Computed values

r2SCAN run on InGaZnO4 (space group R3m) doped with 1.4×10²¹ cm⁻³ Mn on 11.1% of the Zn sites, Ga and Zn each in their own layers, supercell of neutral dopants, lattice constants from undoped r2SCAN, m dopant site (remark: not checked against measurements; the cell's shape limits the site symmetry) finished: average first-shell distance around manganese = 2.050 angstrom, minimum nearest-neighbor bond length d_min of Mn = 2.021 angstrom, longest first-neighbour distance around the manganese atom = 2.059 angstrom, Mn displacement from the substitutional site = 0.03 angstrom, mean bond distance between the atom to be replaced and its first neighbours in the perfect host crystal = 1.987 angstrom